DFT results

Crystal, Symmetry, Case, Functional, Remark, Result, measured
gas-phase reaction Se(SH)2 → Se(SH) + SH, -, -, r2SCAN-D4//PBE0-D3(BJ), not checked against measurements, bond dissociation enthalpy (BDE) at 298 K 211.2 kJ/mol, -
α-quartz SiO2(0001) with a geminal silanol density of 9.7 nm⁻², -, "N atom (in C12H33N4Zr; bonded to H, 2 C and Zr; donating an H bond to O) of reacted Zr(NEtMe)4 (turned into C12H33N4Zr (with H from the slab, on O)), adsorbed at a surface density of 0.70 × 10¹⁴ per cm²", r2SCAN ΔSCF on r2SCAN+rVV10 geometries, "its lab check passed, but had no case like this; other products may be lower", "EB(N 1s) (adsorbate-free surface E_vac = 0, calibrated to one experimental line) 405.30 eV", -
MgO, Fm-3m, "N on O's site, charge +1, spin 1, about D3d symmetry, nucleus: Mg with 5 O at 2.01 to 2.10 Å and 1 N at 2.22 Å, 2.22 Å from the atom with the most spin, mean of 6 alike", DD-PBE0 on HSE06 geometries, -, magnesium-25 quadrupole coupling constant eQV_zz/h 2.62 MHz; site spin magnetisation (Voronoi-cell integration) 0.010 electrons, -
Ta(NH2)* dissociation to Ta(NH)* + H* over ε-TaN(10-11) with N termination, -, -, rev-vdW-DF2, -, "N–H distance in the transition state, breaking bond 1.38 Å; absolute value of the transition-state imaginary frequency, frozen slab 1389 cm^-1; Bader charge on the adsorbate in the transition state (net) 0.49 e; ZPE difference between transition state and initial state -0.18 eV", -
aqueous equilibrium [Sb(OH)4]⁻ + C4H6O6 ⇌ [Sb(C4H3O6)(OH)(H2O)]⁻ + 2 H2O, -, "ligand, in any protonation state: L-tartrate", ωB97M-V/SMD//B3LYP-D4 with 12 explicit outer waters, "not checked against measurements, and ωB97M-V/SMD's mean absolute error on binding constants is 1.8 log units", decimal logarithm of the equilibrium constant K at 25 °C 15.3; standard-state reaction Gibbs free energy (25 °C) -87.1 kJ/mol, -
amorphous In-Ga-Zn oxide (In:Ga:Zn = 10:1:1), -, "O atom (bonded to 2 In and 1 Ga at 1.81 to 2.16 Å), defect-free, quenched sample 4", HSE06 on r2SCAN geometries, such values missed their lab check; a learned potential made the glass, ¹⁷O quadrupole coupling constant (C_Q) 4.32 MHz, -
C11b WSi2 (-3 7 -6)/(-3 1 -6) 47° asymmetric grain boundary, -, -, r²SCAN, not checked against measurements; a lower structure may exist, grain boundary energy per unit area 2.27 J/m^2, -
amorphous In-Zn-O with In:Zn = 1:3, -, "Zn atom (bonded to 4 O at 1.93 to 2.02 Å), melt-quench model no. 3, without defects", HSE06 on r2SCAN geometries, "such values missed their lab check; a learned potential made the glass; the sign means little, as η is near 1", C_Q(⁶⁷Zn) 14.5 MHz, -
non-defect Si–Si bond near the interface of Si(001) covered by Si4O5N2, -, "1.0 Å into the Si from interface 1, at a site bonded to 1 O + 3 Si, Fermi level at the VBM of Si", HSE06, one site in one model; not checked against measurements, formation energy of the +2 charge state from the as-built neutral site 1.33 eV; formation energy of the 0 charge state from the as-built neutral site 0.00 eV, -
gas-phase reaction Sn(EtCp)2 → Sn(EtCp) + EtCp, -, -, a collision-limit estimate on ωB97M(2)//PBE0-D3(BJ), not checked against measurements, log10 of an upper bound on the high-pressure rate constant in s⁻¹ at 200 °C -10.1; log10 of an upper bound on the high-pressure rate constant in s⁻¹ at 300 °C -4.7; log10 of an upper bound on the high-pressure rate constant in s⁻¹ at 400 °C -0.9, -
"amorphous multicomponent oxide with In, Ga and Zn cations in a mole ratio of 1:1:2", -, "In atom (neighbours O at 2.08, 2.09, 2.23 and 2.37 Å; H at 1.73 Å; nearest metal Zn at 2.87 Å; 1.73 Å from the defect) at an O vacancy holding two H (charge 0; as two H on metals; the missing O was bonded to 1 In and 3 Zn; nearest metals Zn at 1.8 Å, In at 2.1 Å, Zn at 2.1 Å, Zn at 2.6 Å and Zn at 3.5 Å)", r²SCAN, "such values missed their lab check, which had only other elements; a learned potential made the glass", indium-115 quadrupolar coupling C_Q -341 MHz; EFG asymmetry parameter η 0.72, -
gas-phase dissociative ionization e⁻ + GeCl2(py) → GeCl(py)⁺ + Cl + 2 e⁻, -, py: pyridine, r2SCAN-D4//ωB97X-D3(BJ), not checked against measurements, thermodynamic threshold (T = 0 K) 9.97 eV, -
second intermediate species formed when an aqueous NH2O⁻ ion breaks the silicon–oxygen bond of the SiO2 model compound Si(OSiH3)3-OH, -, "3 further explicit waters, etchant at 1 mol/L, associative path; at this point: adduct", ωB97M-V/SMD//B3LYP-D4, -, Wiberg bond order (WBO) of the silicon–oxygen bond to the leaving group 0.55; partial charge on the central Si from IAO population analysis 1.78 e; IAO charge q(O) of the leaving atom -0.90 e, -
aqueous cleavage of the Si-O bond of Si(OH)3-OB(OH)3⁻ (a cluster model of borosilicate glass) by F⁻, -, "microsolvated by 3 extra waters, 1 mol/L etchant, associative route", LC-ωPBE-D3(BJ)/SMD//B3LYP-D4, "this method missed its lab check; in ωB97M-V/SMD it lies below a neighboring minimum, so is no barrier from that side; continuum solvation is poor at so high a charge", free energy of the hydrogen-transfer transition state TS2 with respect to the isolated reactants at 25 °C 78.2 kJ/mol, -
adsorbate-free Al0.5Ga0.5As(110), -, "reaction AsH3(g) → AsH2* + H* (dissociative adsorption; AsH2 goes to the Ga atom and H to the As atom) at two bonded surface atoms (bare Ga and bare As), 1.36 nm² slab cell", r2SCAN+rVV10, one random arrangement of the alloy, Bader charge on the reacting Ga atom in the transition state 0.72 e; Bader charge on the reacting H atom in the transition state 0.01 e, -
"missing O atom with H added, near the boundary of amorphous Al2O3 on amorphous InGaZn4O7", -, at a depth of 2.2 Å in amorphous InGaZn4O7 from interface 1, r²SCAN, one site in one model; a lower structure may be missing; the passivant doesn't stay bonded at the defect; includes a wider rearrangement of the stack; its depth differs with its charge; not checked against measurements, "binding energy (positive if bound) relative to interstitial H 6.9 Å into the amorphous InGaZn4O7, Fermi level at the VBM of amorphous InGaZn4O7 -0.66 eV; binding energy (positive if bound) relative to interstitial H 6.9 Å into the amorphous InGaZn4O7, Fermi level at mid-gap of amorphous InGaZn4O7 -0.66 eV", -
H_i near the Al2O3/Al0.25Ga0.75N(0001) interface, -, "4.6 Å into the Al0.25Ga0.75N from interface 1, the Ga face, (0001), of Al0.25Ga0.75N against Al2O3, bonded to 1 N at charge +1, bonded to 1 Al + 2 Ga at charge -1, Fermi level at the VBM of Al0.25Ga0.75N, against H2 molecules", HISS, one site in one model; not checked against measurements, formation energy of the +1 charge state -1.36 eV, -
amorphous Ga-Zn-O with Ga:Zn = 1:1, -, "O atom (bonded to 1 Ga and 3 Zn; 3.61 Å from the defect) at interstitial H (charge -1; as a hydroxyl; nearest metals Ga at 2.2 Å, Ga at 2.4 Å, Zn at 2.4 Å, Zn at 2.6 Å and Zn at 2.7 Å)", HSE06 on r2SCAN geometries, "such values missed their lab check; a learned potential made the glass; metals trap two of the electrons, and in HSE06 such forms are almost never as stable as charge +1; includes a lasting rearrangement of the glass", ¹⁷O quadrupole coupling constant (C_Q) -2.67 MHz, -
gaseous RhFCl2, -, name: dichlorofluororhodium, ωB97X-D3(BJ), -, ZPE correction 0.119 eV, -
"amorphous multicomponent oxide with In, Ga and Zn cations in a mole ratio of 3:2:1", -, "O atom (bonded to 2 In and 1 Ga; 3.77 Å from the defect) at interstitial H (charge +1; as a hydroxyl; nearest metals In at 2.4 Å, In at 2.6 Å, Ga at 2.6 Å, Ga at 2.6 Å and Zn at 2.7 Å)", r²SCAN, such values missed their lab check; a learned potential made the glass, ¹⁷O quadrupole coupling constant (C_Q) 5.19 MHz; EFG asymmetry parameter η 0.35, -
isolated neutral Cr–Zr atom pair, -, "lowest-energy state found, with respect to the isolated atoms", scalar-relativistic CCSD(T), not checked against measurements, interaction potential at an internuclear distance of 1.4 Å 10.31 eV; interaction potential at an internuclear distance of 1.5 Å 4.921 eV; interaction potential at an internuclear distance of 1.8 Å -0.520 eV; interaction potential at an internuclear distance of 2 Å -1.103 eV, -
Ru, P63/mmc, S_Ru, r²SCAN, -, "point-defect relaxation volume from a 216-site supercell calculation 1.5 Å^3; shortest defect–Ru distance 2.35 Å; displacement of the S defect atom from its site center 0.49 Å; Q_Bader(S), defect atom -0.56 e", -
NbO2, I41/a, -, r2SCAN+rVV10//rev-vdW-DF2, not checked against measurements, E_form -2.84 eV atom⁻¹, "NbO2 (I): formation enthalpy = -794.96 kJ/mol (single crystal, 298.15 K, oxygen bomb calorimetry)"
the gas-phase reaction TiCp2Cl2 + HF → TiCpFCl2 + CpH, -, -, r2SCAN-D4//PBE0-D3(BJ), not checked against measurements; the barrier from the reactants' complex may be much higher, "Δ‡H (one step, 298 K, from separated reactants) 95.4 kJ/mol", -
"bare, unpassivated (10-10) AlN", -, "Cl atom (bonded to Al of the surface) of the adsorbed product of the step MoO2Cl2 → MoO2Cl* + Cl*, adsorbed at a surface density of 1.08 × 10¹⁴ per cm²", r2SCAN ΔSCF on r2SCAN+rVV10 geometries, "its lab check passed, but had no case like this; the product may have lower forms", "EB(Cl 2p3/2) (adsorbate-free surface E_vac = 0, calibrated to one experimental line) 203.60 eV", -
H3PO4-facilitated water attack on cluster-modeled SiCN (Si(CH3)(NH2)2-NHSiH3) with Si-N bond rupture in an aqueous medium, -, "microsolvated by 3 extra waters, 1 mol/L etchant, associative route", ωB97M-V/SMD//B3LYP-D4, this method missed its lab check, "electronic energy of INT3 (adduct) relative to the separated reactants -109.8 kJ/mol; Eel(TS4, Si–N cleavage) − Eel(separated reactants) -85.3 kJ/mol; electronic energy of the post-reactive complex measured from the reactants at infinite separation -158.8 kJ/mol", -
2H-MoSe2, -, "N_i, μi = μi(pure element) for every species", HSE06, not converged with the cell's size; a lower state may be missing; not checked against measurements, formation energy at the VBM for charge state +1 2.84 eV, -
uncovered (110) face of molybdenum, -, "reacted thiophene (rearranged), adsorbed at a surface density of 0.89 × 10¹⁴ per cm²", r2SCAN on r2SCAN+rVV10 geometries, other products may be lower, work function after adsorption 4.13 eV, -
gaseous ZrCp, -, name: (cyclopentadienyl)zirconium, ωB97M-V//ωB97X-D3(BJ), "the doublet is spin-contaminated, so the true gap may differ much; a ground state's spin is unsure", electronic energy difference E(doublet) − E(quartet) 0.07 eV, -
"bare Si(100), with buckled dimers (p(2×2))", -, "C atom (bonded to 2 H, C and Ga; C-C 1.52 Å, C-Ga 2.04 Å) of intact adsorbed GaEt3, coverage 0.85 per nm²", r2SCAN on r2SCAN+rVV10 geometries, "at best metastable, as a reacted form is lower", "initial-state Bader charge of C (no core hole) -0.29 e; Bader charge of C with the core hole (hole charge included) -1.11 e; number of electrons gained by the adsorbate on core-hole formation from Bader analysis, which overestimates the charge transfer 0.29", -
wz-AlN with a cation-site Lu concentration of 4.17%, -, "stress-free, Al46Lu2N48 SQS supercell, one configuration, monodomain", HSE06, not checked against measurements, "piezoelectric tensor component e33 1.60 C/m2; piezoelectric tensor component e31 -0.62 C/m2; piezoelectric tensor component e15 -0.33 C/m2; piezoelectric modulus e31,f of a laterally clamped film -1.14 C/m2", -
Ta, Im-3m, "free-standing [111] NW (diameter 1.24 nm), 19 atoms/cell", r²SCAN, "magnetic here, unlike the bulk, perhaps spuriously; functionals differ widely on its moments", "largest atomic moment, m_max 0.30 μ_B; minimum local magnetic moment (negative if antiparallel to the largest) -0.28 μ_B; net magnetic moment per 19-atom cell (sum of atomic moments) 0.24 μ_B", -